Calculated properties

formula & symmetry & theory & result \\
\hline
MgSi & Pnma & r2SCAN & NN Si–Si separation 2.37 Å; Mg–Si nearest-neighbor distance 2.71 Å \\
monoclinic AuAlSe₂ & P2₁/m, monoclinic & r²SCAN+rVV10 & Al–Se nearest-neighbor distance 2.34 Å; Au–Se nearest-neighbor distance 2.54 Å \\
rhombohedral Cs₂K₂ZnBi₂ & R-3m, rhombohedral & r²SCAN+rVV10 & Zn–Bi nearest-neighbor distance 2.55 Å; K–Bi nearest-neighbor distance 3.50 Å; Cs–Zn nearest-neighbor distance 3.82 Å \\
triclinic TiV₃O₈ & P1, triclinic & r²SCAN+U & V–O nearest-neighbor distance 1.65 Å; Ti–O nearest-neighbor distance 1.73 Å \\
monoclinic Rb₂SrAs₂O₆ & C2/m, monoclinic & r2SCAN & As–O nearest-neighbor distance 1.68 Å; Sr–O nearest-neighbor distance 2.48 Å; Rb–O nearest-neighbor distance 2.99 Å \\
Zr2VPtN & P4/mmm & r2SCAN & V–N nearest-neighbor distance 1.98 Å; Zr–N nearest-neighbor distance 2.22 Å; Zr–Pt nearest-neighbor distance 2.97 Å \\
orthorhombic Mg₂Pt₄Al₃ & Cmce, orthorhombic & r2SCAN & Pt–Al nearest-neighbor distance 2.45 Å; Mg–Pt nearest-neighbor distance 2.86 Å \\
tetragonal ordered Sr₄.₅Ca₀.₅Si₃ & I4/m, tetragonal & r2SCAN & NN Si–Si separation 2.47 Å; Ca–Si nearest-neighbor distance 3.23 Å; Sr–Si nearest-neighbor distance 3.23 Å \\
monoclinic Li₄GaCr₃O₈ & P2/m, monoclinic & r²SCAN+U & Ga–O nearest-neighbor distance 1.99 Å; Cr–O nearest-neighbor distance 2.00 Å; Li–O nearest-neighbor distance 2.12 Å \\
tetragonal Zn₂AlTe₄ & P-42m, tetragonal & r²SCAN+rVV10 & Al–Te nearest-neighbor distance 2.62 Å; Zn–Te nearest-neighbor distance 2.63 Å \\
monoclinic SrLa₅Sb₆ & C2/m, monoclinic & r²SCAN+rVV10 & La–Sb nearest-neighbor distance 3.22 Å; Sr–Sb nearest-neighbor distance 3.33 Å \\
hexagonal LaNiAs & P6₃/mmc, hexagonal & r2SCAN & Ni–As nearest-neighbor distance 2.40 Å; La–Ni nearest-neighbor distance 3.16 Å \\
hexagonal TiAuSn & P6₃mc, hexagonal & r2SCAN & Au–Sn nearest-neighbor distance 2.69 Å; Ti–Au nearest-neighbor distance 2.90 Å \\
monoclinic C₇H₈KNO₃ & P2₁/c, monoclinic & r²SCAN+rVV10 & K–O nearest-neighbor distance 2.67 Å \\
monoclinic Sr₂SnSbP & P2₁/m, monoclinic & r²SCAN+rVV10 & Sn–P nearest-neighbor distance 2.60 Å; Sn–Sb nearest-neighbor distance 2.88 Å; Sr–P nearest-neighbor distance 2.94 Å \\
orthorhombic PtAgAu₄ & Cmc2₁, orthorhombic & r2SCAN & Ag–Au nearest-neighbor distance 2.84 Å; Pt–Au nearest-neighbor distance 2.84 Å \\
monoclinic Gd(OH)₂Br & P2₁/m, monoclinic & r²SCAN+rVV10 & O–H nearest-neighbor distance 0.97 Å; Gd–O nearest-neighbor distance 2.35 Å; H–Br nearest-neighbor distance 2.57 Å \\
orthorhombic K₂CuBr₂Cl₂ & Cmmm, orthorhombic & r²SCAN+rVV10 & Cu–Cl nearest-neighbor distance 2.26 Å; Cu–Br nearest-neighbor distance 2.44 Å; K–Cl nearest-neighbor distance 3.19 Å \\
monoclinic Ac₂ScMoO₆ & P2₁/c, monoclinic & r²SCAN+U & Sc–O nearest-neighbor distance 2.10 Å; Mo–O nearest-neighbor distance 2.13 Å; Ac–O nearest-neighbor distance 2.51 Å \\
Sc4MgZn3 & R-3m & r2SCAN & Sc–Zn nearest-neighbor distance 2.79 Å; Sc–Mg nearest-neighbor distance 2.99 Å \\
Ta11Nb5 & Pm & r2SCAN & NN Nb–Nb separation 2.85 Å; Ta–Nb nearest-neighbor distance 2.85 Å \\
tetragonal LaIr₂GaGe & P4/nmm, tetragonal & r2SCAN & Ir–Ge nearest-neighbor distance 2.49 Å; Ir–Ga nearest-neighbor distance 2.55 Å; La–Ir nearest-neighbor distance 3.21 Å \\
POCl3 & Pnma & r²SCAN+rVV10 & P–O nearest-neighbor distance 1.46 Å; P–Cl nearest-neighbor distance 1.99 Å \\
monoclinic Mn₂Rh₃Pt₄ & C2/m, monoclinic & r2SCAN & Mn–Rh nearest-neighbor distance 2.69 Å; Rh–Pt nearest-neighbor distance 2.72 Å; NN Pt–Pt separation 2.73 Å \\
rhombohedral CePaN₂ & R-3m, rhombohedral & r2SCAN & Pa–N nearest-neighbor distance 2.41 Å; Ce–N nearest-neighbor distance 2.62 Å \\
monoclinic NH₄Sn(SO₄)F & P2₁/c, monoclinic & r²SCAN+rVV10 & N–H nearest-neighbor distance 1.03 Å; S–O nearest-neighbor distance 1.45 Å; H–F nearest-neighbor distance 1.79 Å; Sn–F nearest-neighbor distance 2.03 Å \\
Hf2ZnSi2 & C2/m & r2SCAN & NN Si–Si separation 2.38 Å; Zn–Si nearest-neighbor distance 2.40 Å; Hf–Si nearest-neighbor distance 2.71 Å \\
rhombohedral Na₃Tl₃ZnBr₈ & R-3m, rhombohedral & r²SCAN+rVV10 & Zn–Br nearest-neighbor distance 2.66 Å; Na–Br nearest-neighbor distance 2.92 Å; Tl–Br nearest-neighbor distance 3.27 Å \\
orthorhombic IrI₂F₂ & Cmmm, orthorhombic & r²SCAN+rVV10 & Ir–F nearest-neighbor distance 1.99 Å; Ir–I nearest-neighbor distance 2.63 Å \\
tetragonal Y₂Ru₃RhSi₄ & P-4m2, tetragonal & r2SCAN & Ru–Si nearest-neighbor distance 2.36 Å; Rh–Si nearest-neighbor distance 2.38 Å; Y–Ru nearest-neighbor distance 3.15 Å \\
trigonal LiBiMgF₆ & P-31c, trigonal & r2SCAN & Mg–F nearest-neighbor distance 1.98 Å; Li–F nearest-neighbor distance 2.01 Å; Bi–F nearest-neighbor distance 2.29 Å \\
tetragonal Sc₅ZrRh₄ & P4/mmm, tetragonal & r2SCAN & Sc–Rh nearest-neighbor distance 2.77 Å; Sc–Zr nearest-neighbor distance 3.22 Å \\